compound; space group; system; functional; result
B-vanadia; -; at 600 kelvin; r2SCAN meta-GGA; "100 × F_cubic/F_harmonic at classical thermal displacements 20; percent 4-phonon contribution to τ⁻¹ of heat-carrying phonons 10; percentage of lattice thermal conductivity from wave-like tunnelling 27"
BiAl2P; I-42d, no. 122; -; r2SCAN meta-GGA; "Kurtz–Perry effective second-harmonic generation coefficient d_KP 29.9 pm/V; d_max for E(2ω) ∥ E(ω) 40.9 pm/V; Miller coefficient 0.034 pm/V"
manganese(II) selenite; P2_1/c, no. 14; -; HSE06 hybrid DFT; "high-frequency relative permittivity 3.18; optical index n 1.78; n_max − n_min 0.058; normal-incidence reflectance below the band gap 0.079; electronic polarizability 7.53 Å³ per formula unit"
Ba2MgSi2O7; P-421m; at 300 K; r2SCAN meta-GGA; "single-grain lattice thermal conductivity κ_l (a axis, 100 nm grain) 2.7 W/(m·K); single-grain lattice thermal conductivity κ_l (b axis, 100 nm grain) 2.7 W/(m·K); c-axis κ_ph within one 100 nm crystallite 1.8 W/(m·K)"